We ran r2SCAN+rVV10 on monoclinic (P21/c) HfO2 with Ce on 3.12% of the cation sites (stress-free, one quasi-random Hf31CeO64 cell) and found that its density is 10.070 g/cm³ and its effective polar phonon frequency is 342 cm-1.